Na-Y-Pt compound NaYPt in No. 216; DFT-PBE; density: 6.66 g/cm^3; formation energy ΔEcp relative to the most competing phases: 309 meV/atom; cohesion energy: 4.13 eV atom⁻¹; density of states at the Fermi energy: 0.30 per eV per atom
Cl3SV in No. 13; r2SCAN+U+rVV10; heat of formation: -1.02 eV atom⁻¹